Calculated properties

At the HSE06 level, a (100)-cut slab of ZrMn$_{2}$Ge$_{2}$ (roughly 8 angstroms thick, using the ordered phase's crystallographic axes) (remark: doubtful) shows a WF of 4.52 eV.
According to GGA-PBEsol, bismuth on the iridium site in A15 IrNb$_{3}$ (sublattice concentration 1/8) has a N(E) within ~0.4 eV of E$_{F}$ of 0.824 states/eV per atom.